Calculated properties

According to rev-vdW-DF2, AgS2TaO7 in Cmcm, orthorhombic (remark: doubtful) has a CBM effective mass of 2.15 m₀.